| compound | symmetry | system | theory | remark | result |
|---|---|---|---|---|---|
| AlN | - | point defect Ir_Al, q = 0, S = 1, approx. C3v | DD-PBE0 on HSE06 geometries | - | summed spin population Σρ(Al) 0.15 electrons; summed spin population Σρ(Ir) 1.22 electrons; summed spin population Σρ(N) 0.63 electrons |
| α-Al2O3 | R-3c | C on Al's site next to F on O's site, charge +1, spin 1/2, about C1 symmetry | r²SCAN on HSE06 geometries | - | summed spin population Σρ(Al) 0.05 electrons; summed spin population Σρ(C) 0.69 electrons; summed spin population Σρ(F) 0.00 electrons; summed spin population Σρ(O) 0.27 electrons |
| hexagonal La2O3 | P-3m1 | Al_La-Sr_La, q = 0, S = 1/2, approximately C1 symmetry | PBEsol on HSE06 geometries | a lower, rearranged state exists | summed spin population Σρ(Al) 0.00 electrons; summed spin population Σρ(La) -0.01 electrons; summed spin population Σρ(O) 1.01 electrons; summed spin population Σρ(Sr) 0.00 electrons |
| β-Ga2O3 | C2/m | Al_Ga-Li_Ga, charge state +1, total spin 3/2, Ga sites with CN = 4 (avg. Ga–O 1.84 Å) and CN = 6 (avg. 2.00 Å), point group ≈ C1 | PBEsol on HSE06 geometries | the ground state is unsure | summed spin population Σρ(Al) -0.01 electrons; summed spin population Σρ(Ga) -0.04 electrons; summed spin population Σρ(Li) -0.01 electrons; summed spin population Σρ(O) 3.05 electrons |
| ordered Hf0.5Zr0.5O2 | Pc | Al_Zr-Ta_Hf, polar o-phase, (001) planes stacked Hf/Zr/Hf/Zr, q = +1, spin state S = 1/2, local symmetry ~C1 | r²SCAN on HSE06 geometries | a lower, rearranged state exists | summed spin population Σρ(Al) -0.01 electrons; summed spin population Σρ(Hf) -0.01 electrons; summed spin population Σρ(O) 1.03 electrons; summed spin population Σρ(Ta) 0.00 electrons; summed spin population Σρ(Zr) -0.01 electrons |
| monoclinic HfO2 | - | Al_Hf-In_Hf, q = -1, S = 1/2, approximately C1 symmetry | HSE | this charge is never the stable one | summed spin population Σρ(Al) -0.01 electrons; summed spin population Σρ(Hf) -0.02 electrons; summed spin population Σρ(In) 0.01 electrons; summed spin population Σρ(O) 1.02 electrons |
| α-quartz GeO2 | P3121 | Al on Ge's site, charge 0, spin 1/2, about C1 symmetry | PBEsol on HSE06 geometries | HSE06, which gave the structure, may spread the hole too far | summed spin population Σρ(Al) -0.01 electrons; summed spin population Σρ(Ge) -0.01 electrons; summed spin population Σρ(O) 1.02 electrons |
| monoclinic ZrO2 | - | Al_Zr-N_O, net charge +1, electron spin 1/2, host O site with 3 bonds to Zr averaging 2.09 Å, symmetry close to C1 | HSE | this charge is never the stable one | summed spin population Σρ(Al) 0.00 electrons; summed spin population Σρ(N) 0.79 electrons; summed spin population Σρ(O) 0.21 electrons; summed spin population Σρ(Zr) 0.00 electrons |